Computed values

threefold-coordinated C atom with one dangling bond and three Si neighbours, near the interface between SiO<sub>2</sub> and the polar (0001) and (000-1) faces of 4H-SiC (model no. 3), depth 0.9 Å in the 4H-SiC, SiO<sub>2</sub> on C-face (000-1), interface 2 by HSE06 hybrid DFT (remark: one site in one model; this method missed its lab check) -> isotropic C-13 hyperfine coupling of the atom with the most spin (charge state 0) 98.2 MHz